First-principles data

When (10-10) cleavage through a layer of substitutional Cu on Ta sites in hexagonal TaN (P-6m2) (WC-type structure, 2.95 Cu per nm² or 1 per 4 primitive cells of the plane, neutral cell, cut between atomic planes 1.70 Å apart, with N outermost on one side and Ta on the other) is calculated with r2SCAN+rVV10 on r2SCAN geometries (remark: not checked against measurements; r2SCAN probably overstates the clean faces' magnetism; the clean faces are a reconstruction, which may need heat to form), the change in relaxed cleavage energy per copper atom (energy of segregation from the crystal to the cleaved surface, negative means embrittlement) is -0.63 eV, the relaxed (W_sep − W_sep,pure)/W_sep,pure is -6.0 % and the energy per unit cross-sectional area to cleave into two relaxed surfaces is 4.64 J/m².
We ran RPBE on rescaled r2SCAN geometries on (0001) cleavage through a layer of substitutional Cu on Ru sites in hexagonal Ru (P63/mmc) (5.26 Cu per nm² or 1 per 3 primitive cells of the plane, neutral cell, cut between atomic planes 2.13 Å apart) (remark: the same calculation in r2SCAN missed its lab check) and found that its change in relaxed cleavage energy per copper atom (energy of segregation from the crystal to the cleaved surface, negative means embrittlement) is -0.87 eV and its relaxed (W_sep − W_sep,pure)/W_sep,pure is -14.8 %.